Calculated properties

DFT-r2SCAN gives GaPaF₆ (Fm3̄m) a Pa 5f electron count per atom (filled states) of 1.4, an occupied Pa 5f band centre relative to the VBM of -3.75 eV, a F 2p electron count per atom (filled states) of 5.4 and an occupied F 2p band centre relative to the VBM of -3.70 eV.
r2SCAN+rVV10 predicts that C₁₃H₁₄N₆O₆ (P1̄) has a C 2p electron count per atom (filled states) of 2.4, an occupied C 2p band centre relative to the VBM of -5.60 eV, a H 1s electron count per atom (filled states) of 0.6, an occupied H 1s band centre relative to the VBM of -5.91 eV, an O 2p electron count per atom (filled states) of 4.6 and an occupied O 2p band centre relative to the VBM of -3.76 eV.
r2SCAN+rVV10 predicts that EuBr3·6H2O (P2/c) has a Eu 5d electron count per atom (filled states) of 1.1, an occupied Eu 5d band centre relative to the VBM of -3.01 eV, a Eu 4f electron count per atom (filled states) of 6.2, an occupied Eu 4f band centre relative to the VBM of -1.09 eV, an O 2p electron count per atom (filled states) of 4.9 and an occupied O 2p band centre relative to the VBM of -4.15 eV.
DFT-r2SCAN predicts that SrTiTeO₆ (P312) has a Ti 3d electron count per atom (filled states) of 1.9, an occupied Ti 3d band centre relative to the VBM of -2.55 eV, a Te 5s electron count per atom (filled states) of 0.7, an occupied Te 5s band centre relative to the VBM of -8.50 eV, a Te 5p electron count per atom (filled states) of 1.2 and an occupied Te 5p band centre relative to the VBM of -4.75 eV.
DFT-r2SCAN gives La3CoZn (C2/m) a Zn 3d electron count per atom (filled states) of 9.9 and a normalized first moment of the occupied Zn 3d projected density of states about EF of -7.09 eV.
DFT-r2SCAN gives Fe2Co2NiIrAl2 (P-4m2) an Ir 5d electron count per atom (filled states) of 8.2, a normalized first moment of the occupied Ir 5d projected density of states about EF of -3.80 eV, an Al 3p electron count per atom (filled states) of 2.7 and a normalized first moment of the occupied Al 3p projected density of states about EF of -4.34 eV.
DFT-r2SCAN predicts that Ba₃Bi₂RuO₉ (P3̄c1) has a Ru 4d electron count per atom (filled states) of 5.6, a normalized first moment of the occupied Ru 4d projected density of states about EF of -4.35 eV, an O 2p electron count per atom (filled states) of 5.1 and a normalized first moment of the occupied O 2p projected density of states about EF of -3.03 eV.
DFT-r2SCAN gives titanite-type CaAlTaO₅ an Al 3p electron count per atom (filled states) of 0.7, an occupied Al 3p band centre relative to the VBM of -3.07 eV, a Ta 5d electron count per atom (filled states) of 2.3, an occupied Ta 5d band centre relative to the VBM of -3.57 eV, an O 2p electron count per atom (filled states) of 5.1 and an occupied O 2p band centre relative to the VBM of -2.04 eV.